Simulation summary

Q: What does DFT (r2SCAN) give for the (100) surface of MoPd7 (I4/mmm) (9.7 Å film)?
A: The surface formation energy is 1.92 J m-2.